We ran PBEsol+DMFT on tetragonal Au2AgCuBa4O8 (I4/mmm, No. 139) and found that its maximum long-time d-shell magnetic moment in the paramagnetic phase is 0.087 μ_B, its highest instantaneous on-site magnetic moment of the d electrons is 0.793 μ_B and its quasiparticle mass enhancement 1/Z is 1.014. When orthorhombic CuCo7 (Imm2, No. 44) is calculated with DFT-PBEsol, the formation energy is 0.1 eV/atom. When tetragonal RuPbBaGe2 (I4mm, No. 107) is calculated with r2SCAN+rVV10, the formation energy is -0.3 eV/atom. We ran hybrid DFT (HSE06) on an isolated sheet of ordered GeSe0.5Te0.5 and found that its calculated band-gap energy is 0.9 eV. We ran DFT (r2SCAN) on monoclinic IrMn2 (C2/m, No. 12) (under 9 GPa pressure) and found that its a-axis length is 9.176 Å, its lattice constant b is 2.592 Å, its cell parameter along the c axis is 6.006 Å, its theoretical density is 14.53 g cm⁻³, its average nearest-neighbor distance ⟨d_NN⟩ is 2.409 Å and its shortest Mn nearest-neighbour distance is 2.344 Å. When monoclinic C6H4BBrO2 (C2/c, No. 15) ((001) in-plane biaxial strain of -2.25%) is calculated with DD-r2SCANH, the calculated lowest direct band-gap energy E_dir is 6.454 eV. We ran PBEsol+DMFT on monoclinic Ir4Fe (C2/m, No. 12) ((001) in-plane biaxial strain of -3%) and found that its maximum long-time d-shell magnetic moment in the paramagnetic phase is 1.018 μ_B, its highest instantaneous on-site magnetic moment of the d electrons is 2.066 μ_B and its quasiparticle mass enhancement 1/Z is 1.550. When tetragonal Zn2Na2SbAs (P-4m2, No. 115) is calculated with DFT (r2SCAN), the calculated band-gap energy is 0.3 eV. When tetragonal Co2TiTa (P4/mmm, No. 123) (uniaxial strain ε = -4.5% along [001]) is calculated with DFT-PBEsol, the D(E) averaged from about 0.2 eV below to about 0.2 eV above E_F is 1.226 states/eV per atom, the average Fermi velocity is 3.314 10⁵ m/s, the E_strain is 6.827 meV per atom and the uniaxial stress (tension positive) is -5.533 GPa. We ran HSE06+D3(BJ) on monoclinic SnTi2Hf2S10 (C2/m, No. 12) ((100) in-plane biaxial strain of +2.4%) and found that its calculated band-gap energy is 1.3 eV. We ran DFT (r2SCAN) on hexagonal SnFe4C2Se (P-6m2, No. 187) and found that its total magnetic moment per atom is 0.8 μB per atom. We ran DFT (r2SCAN) on tetragonal HgZn2MgSe4 (I-4, No. 82) and found that its m_h* (harmonic average over directions) is 0.292 m_e. We ran PET-OMat-S (machine-learned potential) on NiPd2Co (I4/mmm) and found that its bulk elastic modulus is 159 GPa. We ran DFT-PBEsol on triclinic Sn4Au5AgSb4 (P-1, No. 2) (under 1 GPa pressure) and found that its D(E) averaged from about 0.4 eV below to about 0.4 eV above E_F is 0.396 states/eV per atom. We ran DFT (r2SCAN) on SiGe7 (P-4m2) and found that its m_e* is 0.12 m_e. When InBP2 (P3m1) (+1.5% biaxial strain in the (0001) plane) is calculated with TPSS, the calculated band-gap energy is 0.0 eV.